Computed values

Crystal & Symmetry & Case & Theory & Result & measured \\
\hline
FeNi4Zn3 & P4/mmm & +2% biaxial strain in the (001) plane & DFT-PBEsol & a 2.653 angstrom; lattice parameter c 12.98 angstrom; calculated density 8.841 g cm⁻³; mean nearest-neighbour distance 2.472 angstrom; min. Ni–1NN distance 2.450 angstrom; d_max from Ni to its first coordination shell 2.653 angstrom & - \\
BaLaZnNbO6 & P1, triclinic & uniaxial [001] strain of -3% & DFT-PBEsol & a 5.683 angstrom; unit-cell parameter b 5.684 angstrom; lattice parameter c 5.516 angstrom; calculated density 6.811 g cm⁻³; mean nearest-neighbour distance 2.091 angstrom; min. Ba–1NN distance 2.593 angstrom & - \\
Mg4TeSeS10 & P-1 & at 1 GPa & DFT-r2SCAN & a 6.542 angstrom; unit-cell parameter b 6.767 angstrom; lattice parameter c 8.729 angstrom; calculated density 3.116 g cm⁻³; mean nearest-neighbour distance 2.352 angstrom; min. Mg–1NN distance 2.454 angstrom & - \\
Zn5In2S8 & I-4m2 & - & DFT-HSE06 & a 7.730 angstrom; lattice parameter c 11.01 angstrom; calculated density 4.104 g cm⁻³; mean nearest-neighbour distance 2.346 angstrom & - \\
TiTaCr4 & F-43m & - & DFT-r2SCAN & a 6.843 angstrom; calculated density 9.054 g cm⁻³; mean nearest-neighbour distance 2.558 angstrom & - \\
hafnium iron germanide Hf5Fe4Ge & P4/mmm, tetragonal & - & DFT-PBEsol & a 3.050 angstrom; lattice parameter c 16.77 angstrom; calculated density 12.65 g cm⁻³; mean nearest-neighbour distance 2.703 angstrom & - \\
SnSi3O8 & Immm, orthorhombic & uniaxial [100] strain of -1.5% & DFT-r2SCAN & a 5.561 angstrom; unit-cell parameter b 6.075 angstrom; lattice parameter c 6.272 angstrom; calculated density 5.188 g cm⁻³; mean nearest-neighbour distance 1.787 angstrom; min. Si–1NN distance 1.746 angstrom & - \\
wurtzite ZnSe & P63mc, hexagonal & uniaxial [11-20] strain of +1.5% & DFT-HSE06 & a 4.024 angstrom; lattice parameter c 6.587 angstrom; calculated density 5.138 g cm⁻³; mean nearest-neighbour distance 2.468 angstrom; min. Se–1NN distance 2.468 angstrom; d_max from Se to its first coordination shell 2.478 angstrom & unstrained ZnSe (wurtzite, P63mc): a = 4 Å (metastable phase), density 5.266 g/cm³ \\
Zr2NbSb & P4/mmm & - & DFT-r2SCAN & a 3.669 angstrom; lattice parameter c 6.279 angstrom; calculated density 7.801 g cm⁻³; mean nearest-neighbour distance 3.028 angstrom & - \\
intermetallic Fe8Al3 & R-3m, rhombohedral & FM spin arrangement & DFT-r2SCAN & a 4.088 angstrom; lattice parameter c 27.57 angstrom; calculated density 6.586 g cm⁻³; mean nearest-neighbour distance 2.457 angstrom & - \\
3R-Lu2CCl2 & - & uniaxial [1-100] strain of +2% & r²SCAN+D3(BJ) & a 3.637 angstrom; lattice parameter c 26.95 angstrom; calculated density 7.071 g cm⁻³; mean nearest-neighbour distance 2.542 angstrom; min. C–1NN distance 2.439 angstrom; d_max from C to its first coordination shell 2.480 angstrom & unstrained Lu2CCl2 (3R, R-3m): a = 3.602, c = 27.16 Å \\
magnesium mercury telluride Mg2Hg3Te5 & I-4m2, tetragonal & (001) plane strained biaxially by +0.8% & DFT-HSE06 & a 4.664 angstrom; lattice parameter c 32.06 angstrom; calculated density 6.136 g cm⁻³; mean nearest-neighbour distance 2.819 angstrom; min. Te–1NN distance 2.802 angstrom; d_max from Te to its first coordination shell 2.851 angstrom & - \\